DFT results

| formula | symmetry | system | method | remark | result | experimental value |
|---|---|---|---|---|---|---|
| Lu3Al5O12 | Ia-3d, #230 | (110) face | r²SCAN | - | surface energy 2.40 J/m2 | - |
| HgZn2Se3 | Cc | - | HSE | - | calculated electronic band gap 1.44 eV | - |
| Rh4SiAs3 | Pm, #6 | (101) face | r²SCAN | - | surface energy 1.30 J/m2 | - |
| Fe3Co4Ga | P4/mmm, #123 | (100) face | r²SCAN | - | Ead (intact H2O, r2SCAN) -0.50 eV | - |
| FeGe2 | I4/mcm, #140 | (312) face | r²SCAN | - | surface energy 1.23 J/m2 | - |
| Ba18Sr35CaO54 | P1, #1 | - | r²SCAN | - | calculated electronic band gap 3.17 eV | - |
| corundum-type Mg4Ta2O9 | - | - | r2SCAN+rVV10 | - | bulk modulus B0 167 GPa | - |
| nevskite (BiSe) | - | - | rev-vdW-DF2 | - | D_calc 7.96 g cm⁻³; ΔE vs. competing phases 2 meV/atom; electronic DOS g(EF) 0.07 per eV per atom | density 7.98 g/cm³ |
| Ca4NiGa3 | Pmm2, #25 | - | r2SCAN+rVV10 | - | D_calc 3.59 g cm⁻³; ΔE vs. competing phases 54 meV/atom; atomisation energy per atom 3.27 eV atom⁻¹; electronic DOS g(EF) 0.54 per eV per atom | - |
| TmNb2B6 | P6/mmm, #191 | - | r²SCAN | - | D_calc 7.90 g cm⁻³; ΔE vs. competing phases 19 meV/atom; electronic DOS g(EF) 0.22 per eV per atom | - |
| Ta2N | P4/nmm, #129 | - | r²SCAN | - | ΔEf -0.83 eV atom⁻¹ | Ta2N (phase not stated): formation enthalpy -65.2 kcal/mol (298 K) |
| HfZr3O | R-3, #148 | - | r²SCAN | - | bulk modulus B0 132 GPa | - |
| HgInAlSe4 | I-4, #82 | - | HSE | - | calculated electronic band gap 1.86 eV | - |
| TiTe3 | P2_1/m, #11 | (10-3) face | r2SCAN+rVV10 | perhaps lowered by a distortion | surface energy 0.26 J/m2 | - |
| Ge2SiO6 | P42/mnm | - | HSE | - | calculated direct gap Eg^dir 4.82 eV; bandgap calculated with spin–orbit coupling (SOC) 4.82 eV; D_calc 5.68 g cm⁻³; ΔE vs. competing phases 74 meV/atom | - |
| CrMnB2 | Amm2 | - | r²SCAN | - | elongation of the Wulff shape 1.02; flatness of the equilibrium crystal habit 1.025; weighted surface energy of the Wulff shape 2.81 J/m2; nanoparticle formation energy (size 5 nm) -0.244 eV atom⁻¹; Wulff shape sphericity Ψ 0.92 | - |